At the LDA level, Ga2CO in #187 shows an average DOS within approximately ±0.2 eV of the Fermi level of 0.087 states/eV per atom.

According to rigid-ion Morse (force field), ZrO2 (zirconium(IV) oxide) in #137 (under uniaxial strain of +2% in the [110] direction) (remark: doubtful) has an E_strain of 8.497 meV/atom and a uniaxial stress σ (positive in tension) of 12.29 GPa.